Computed values

Formula & Space group & Case & Functional & Remark & Result \\
\hline
Cr1 In2 Se4 & Imma & In$_\text{Se}^{0}$ (next to 2 Cr and 2 In), 28-atom cell & HSE12s & - & M$_{tot}$ per cell 14.68 μB; largest on-site spin moment 3.621 μB \\
Er1 O2 Rb1 & R$\bar{3}$m & Zr$_\text{Er}$, 1 in 7 & PBEsol & - & M$_{tot}$ per cell 17 μB; largest on-site spin moment 2.740 μB \\
Fe2 O5 Zr1 & Cmcm & V$_\text{O}^{0}$ (next to 3 Fe and 1 Zr), 48-atom cell & r²SCAN & doubtful: the moment doesn't fit the electron count, so bands are partly filled on this k-mesh & M$_{tot}$ per cell 1.753 μB; largest on-site spin moment 3.984 μB \\
Cl1 Cs2 O1 Rb1 & Cmcm & P$_\text{O}$, 1 in 6 & LDA & - & M$_{tot}$ per cell 1 μB; largest on-site spin moment 0.313 μB \\
Bi2 Fe1 & I4/mcm & Cd$_\text{Bi}$, 1 in 16 & PBEsol & doubtful & M$_{tot}$ per cell 18.55 μB \\
Gd3FeAlS7 & P63 & neutral S vacancy (site 3 of 3), 24-atom cell & PBEsol & - & M$_{tot}$ per cell 44 μB; largest on-site spin moment 6.877 μB \\
VPt3 & Pm-3m & Mg substituting for Pt, 4.17% Mg & TM & doubtful: the k-mesh, or the interpolation on it, may be too coarse & M$_{tot}$ per cell 11.56 μB \\
Ca6 O8 Sn1 & Fm$\bar{3}$m & H$_\text{O}$ (6-fold site), 1 in 16 & r²SCAN & doubtful & M$_{tot}$ per cell 0.123 μB; largest on-site spin moment 0.006 μB \\
Br6 Ca2 Hg1 & C2/m & V$_\text{Br}^{0}$ (next to 2 Ca and 1 Hg), 27-atom cell & SOGGA & doubtful & M$_{tot}$ per cell 0.498 μB; largest on-site spin moment 0.146 μB \\
Cr1 O8 Sb1 Sc2 & Cmmm & Sb$_\text{Sc}^{0}$, 24-atom cell & HLE16 & - & M$_{tot}$ per cell 3.999 μB; largest on-site spin moment 2.801 μB \\
Co9 Mn1 V2 & P4/mmm & Fe$_\text{Co}$ (site 1 of 4), 11.1% Fe & LDA (VWN) & doubtful: the run may have ended in a false, metastable or unconverged electronic or spin state & M$_{tot}$ per cell 0.000 μB; largest on-site spin moment 0.000 μB \\
Ca1 Cr2 Se4 & P2/m & H$_\text{i}^{0}$, 28-atom cell & PBEsol & doubtful: the moment doesn't fit the electron count, so bands are partly filled on this k-mesh & M$_{tot}$ per cell 23.93 μB; largest on-site spin moment 2.923 μB \\
Cs2 Cu1 F6 K1 & Fm$\bar{3}$m & S$_\text{F}$, 1 in 24 & r2SCAN+D4 & - & M$_{tot}$ per cell 9 μB; largest on-site spin moment 1.223 μB \\
NaBaBO3 & C2/m & neutral Ba vacancy, 48-atom cell & r2SCAN+D3(BJ)-ATM & - & M$_{tot}$ per cell 2 μB; largest on-site spin moment 0.153 μB \\
B1 F1 N2 Sr2 & Pnma & Na$_\text{Sr}$ (9-fold site), 1 in 16 & r2SCAN+D4 & doubtful: the moment doesn't fit the electron count, so bands are partly filled on this k-mesh & M$_{tot}$ per cell 0.667 μB; largest on-site spin moment 0.078 μB \\
La2 Ni1 O6 Ti1 & R$\bar{3}$ & Ni$_\text{La}^{0}$, 30-atom cell & PBEsol & not the ground state; doubtful: the cell isn't fully relaxed & M$_{tot}$ per cell 7 μB; largest on-site spin moment 1.510 μB \\
scheelite-type BaMoO4 & I41/a & Au substituting for Mo, 1 in 4 & rMS-RPBEl & - & M$_{tot}$ per cell 3 μB; largest on-site spin moment 0.612 μB \\
La2 O6 Pb1 Ti1 & R3 & N$_\text{O}$ (site 1 of 2), 1 in 24 & PBEsol & doubtful & M$_{tot}$ per cell 0.318 μB; largest on-site spin moment 0.088 μB \\
ilmenite-type ZnSnO3 & R-3 & Au substituting for Sn, 1 in 8 & BEEF-vdW & - & M$_{tot}$ per cell 0.999 μB; largest on-site spin moment 0.334 μB \\
Cs2 Li2 Se4 Th1 & C2/m & Li$_\text{Se}^{0}$ (3-fold site), 27-atom cell & LDA & - & M$_{tot}$ per cell 0.959 μB; largest on-site spin moment 0.189 μB \\
2H-YCuO2 & P63/mmc & P substituting for Cu, 1 in 8 & r²SCAN & - & M$_{tot}$ per cell 2 μB; largest on-site spin moment 0.486 μB \\
Cs3Na3As2 & R-3m & Cd substituting for Na, 1 in 12 & r2SCAN+rVV10 & doubtful & M$_{tot}$ per cell 0.223 μB; largest on-site spin moment 0.005 μB \\
NiO (nickelous oxide) & R$\bar{3}$m & Pb$_\text{Ni}$, 1 in 14 & BLYP+U & - & M$_{tot}$ per cell 2 μB; largest on-site spin moment 1.732 μB \\
Ag3 Ga1 In2 Se6 & C2 & Pb$_\text{In}$ (site 1 of 3), 1 in 4 & r²SCAN & doubtful & M$_{tot}$ per cell 0.389 μB; largest on-site spin moment 0.058 μB \\
HgGa2Se3Te & P1 & neutral Ga vacancy (site 2 of 2), 35-atom cell & r2SCAN+D3(BJ)-ATM & - & M$_{tot}$ per cell 1 μB; largest on-site spin moment 0.309 μB \\
As1 N2 U2 & P$\bar{3}$m1 & V$_\text{As}^{0}$, 30-atom cell & HISS & - & M$_{tot}$ per cell 21 μB; largest on-site spin moment 1.549 μB \\
Bi1 Cl1 O2 Sr1 & P2$_1$/m & V$_\text{Cl}^{0}$, 30-atom cell & r²SCAN & - & M$_{tot}$ per cell 1 μB; largest on-site spin moment 0.035 μB \\
Co1 Ge1 Mn1 & P6$_3$/mmc & Bi$_\text{Co}$, 1 in 12 & PBEsol & doubtful & M$_{tot}$ per cell 38.23 μB \\
3R-copper indium oxide & - & Bi$_\text{Cu}$, 1 in 7 & r²SCAN & - & M$_{tot}$ per cell 1.926 μB; largest on-site spin moment 0.462 μB \\
Al1 Cd2 Li1 Se4 & I$\bar{4}$ & Ni$_\text{Al}$, 1 in 5 & PBEsol & - & M$_{tot}$ per cell 3 μB; largest on-site spin moment 1.344 μB \\
tetragonal lanthanum orthovanadate & - & Au$_\text{V}$, 1 in 6 & PBEsol & - & M$_{tot}$ per cell 2 μB; largest on-site spin moment 0.386 μB \\
Ta$_2$O$_5$ (ditantalum pentoxide) & Cmmm & V$_\text{Ta}^{0}$, 28-atom cell & PBEsol & doubtful: the moment doesn't fit the electron count, so bands are partly filled on this k-mesh & M$_{tot}$ per cell 2.011 μB; largest on-site spin moment 0.830 μB \\